Computed values

When Nb₄NiZr₄ (I4/mmm) is calculated with DFT-HSE06 (remark: doubtful: the cell and its end members may not have kept one structure), the ΔE_mix vs. I4/mmm Zr₈Ni and I4/mmm Nb₈Ni is 142.7 meV atom⁻¹.